First-principles data

Formula, Space group, Method, Hill shear modulus [GPa], Young's modulus (Voigt–Reuss–Hill average) [GPa], Elastic tensor component C11 [GPa], Elastic tensor component C12 [GPa], Elastic tensor component C13 [GPa], Elastic tensor component C33 [GPa]
CsRbBr2F12, R-3m, PET-MAD-S 1.6 (machine-learned potential), 5.39, 14.58, 33.73, 12.95, 5.17, 35.01